Simulation summary

formula & space group & case & expt. & method & remark & result \\
\hline
C₂H₁₀N₂S₅ & P2₁2₁2, no. 18 & - & - & rVV10 & - & electron effective mass 1.24 electron masses \\
Sc₄Hf₂TlIn & P4/mmm, no. 123 & +0.75% (001) biaxial strain & - & hybrid DFT (HSE06) & - & volume 23 Å³ per atom \\
Hf₅ZrSe₈ & P1, no. 1 & -1% strain applied along the [001] axis & - & DFT (r2SCAN) & - & lattice constant a 7.310 Å; lattice constant b 7.321 Å; lattice constant c 7.354 Å; density 8.743 g/cm³; mean distance to the nearest neighbour 2.664 Å; shortest distance from Se to its first shell of neighbours 2.627 Å \\
C₁₄H₄S₁₂ & P-1, no. 2 & -3% (001) biaxial strain & - & r²SCAN+D3(BJ) & - & longest distance from H to its first shell of neighbours 1.084 Å; strain normal to the (001) plane 2.684 % \\
sodium aurate (NaAuO₂) & Cmcm, no. 63 & +2% strain applied along the [010] axis & - & DFT (PBEsol) & - & lattice constant a 3.562 Å; lattice constant b 11.45 Å; lattice constant c 5.866 Å; density 6.996 g/cm³; mean distance to the nearest neighbour 2.107 Å; shortest distance from Au to its first shell of neighbours 2.004 Å \\
Zr4NbN4 & I4/m & - & - & r²SCAN+rVV10 & - & density of states within about 0.2 eV of the Fermi level 0.313 states/eV per atom \\
SrGe2Br6 & C2/m & - & - & r²SCAN+rVV10 & - & onset of strong absorption (10 per μm) 3.601 eV; reflectance at 589 nm 16.96 %; refractive index at 589 nm 2.400; extinction coefficient at 589 nm 0.000; refractive index at 193 nm 1.044; extinction coefficient at 193 nm 1.647 \\
L12 Fe₃Ga & Pm-3m, no. 221 & +1.5% strain applied along the [111] axis & - & optPBE-vdW & - & magnetic moment 1.7 μB per atom \\
TaW₅Mo & Fmm2, no. 42 & -3% (001) biaxial strain & - & DFT (PBEsol) & - & density of states within about 0.2 eV of the Fermi level 0.440 states/eV per atom; energy relative to the unstrained cell 50.39 meV/atom; mean in-plane stress, positive in tension -17.70 GPa \\
Fe₂BC & P-6m2, no. 187 & - & - & SevenNet-l3i5 (machine-learned potential) & - & shear modulus (Hill average) 184.0 GPa; Young's modulus (Hill average) 468.5 GPa; elastic constant C11 557.7 GPa; elastic constant C12 271.6 GPa; elastic constant C13 203.3 GPa; elastic constant C33 624.0 GPa \\
NbSn₂Se₆ & C2/m, no. 12 & external pressure of 2 GPa & - & r²SCAN+D3(BJ) & - & longest distance from Nb to its first shell of neighbours 2.611 Å; change in volume -5.405 % \\
Rb₄TlH₅ & R-3m, no. 166 & - & - & hybrid DFT (HSE06) & - & formation energy 0.0 eV per atom \\
Hf₂Zr₂CN₃ & P3m1, no. 156 & external pressure of 4.5 GPa & - & DFT-LDA & - & density of states within about 0.2 eV of the Fermi level 0.259 states/eV per atom \\
Y₃Cu₂In₃ & P-62m, no. 189 & - & - & hybrid DFT (HSE06) & - & formation energy -0.5 eV per atom \\
C₃₄H₄₂N₆NiS₄ & P-1, no. 2 & external pressure of 3 GPa & - & DFT-LDA & doubtful: the cell isn't fully relaxed & calculated smallest direct gap 0.517 eV \\
C₅Br₈F₄N₂O & C2/c, no. 15 & - & - & rVV10 & without LO-TO splitting & highest zone-center phonon 1037 cm⁻¹ \\
Cu4S3Se & P-4m2 & - & - & DFT (PBEsol) & without LO-TO splitting & highest zone-center phonon 322 cm⁻¹ \\
Ti₂Co₃Ni₂Al₃ & P4mm, no. 99 & - & - & DFT (PBEsol) & - & lattice constant a 2.835 Å; lattice constant c 14.91 Å; density 6.526 g/cm³; mean distance to the nearest neighbour 2.483 Å; shortest distance from Ni to its first shell of neighbours 2.471 Å; longest distance from Ni to its first shell of neighbours 2.886 Å \\
ScAgZn₆ & Cmmm, no. 65 & P4/mmm-type ordering & - & DFT (PBEsol) & - & density of states within about 0.4 eV of the Fermi level 0.306 states/eV per atom \\
Ba₂NiPdO₆ & R3, no. 146 & - & - & DFT-LDA & - & calculated band gap 0.5 eV \\
GdYP₂ & R-3m, no. 166 & -2.4% (0001) biaxial strain & - & PET-OMat-S (machine-learned potential) & - & volume 23 Å³ per atom \\
Al₂SeSCl₂ & Pm, no. 6 & ε = +2.4% along [010], all other strain components zero & - & rev-vdW-DF2 & - & electron effective mass 0.31 electron masses \\
MgTaAg6 & P4/mmm & on the lattice of MgTaPd6 & - & PBEsol+SOC & - & density of states within about 0.2 eV of the Fermi level 0.618 states/eV per atom \\
ZnAs2 & P-3m1 & - & ZnAs2 (P21/c): band gap = 0.9 eV (298 K) & HSEsol & - & calculated band gap 0.0 eV \\